With PBE0@PBE, we obtain for alpha-CdSO4 a calculated direct gap Eg,dir of 5.902 eV. Calculations on KYIn2Sb2 [Pmm2] (at 3 GPa) with GGA-PBE yield a unit cell dimension a of 3.336 Å, a b of 4.863 Å, a c-axis lattice parameter of 10.27 Å, a ρ of 5.992 g/cc and an average nearest-neighbor distance ⟨dNN⟩ of 3.067 Å. Calculations on beta-Si3N4 [P63/m] ([0001] axis strained uniaxially by +2.25%) with GGA-PBE yield a unit cell dimension a of 7.630 Å, a c-axis lattice parameter of 2.991 Å, a ρ of 3.090 g/cc, an average nearest-neighbor distance ⟨dNN⟩ of 1.744 Å, a minimum first-shell distance around N of 1.742 Å and a longest N–neighbour distance in the first coordination sphere of 1.765 Å. Experiment gives unstrained Si3N4 (β (hP14), P63/m) a = 7.608, c = 2.911 Å. Experiment gives unstrained Si3N4 (β, P63/m) a density of 3.187 g/cm³ (calculated from lattice constants). With GGA-PBEsol, we obtain for Pt [Fm-3m] an average DOS within approximately ±0.2 eV of the Fermi level of 1.779 states/eV per atom, an average band velocity magnitude at EF of 4.308 10⁵ m/s, a direction-averaged ωp of 8.941 eV and an orientation-averaged ρλ product of 3.419 10⁻¹⁶ Ω m². When Pt (Fm-3m) is measured, the plasma energy is 5.15 eV (fcc, optical).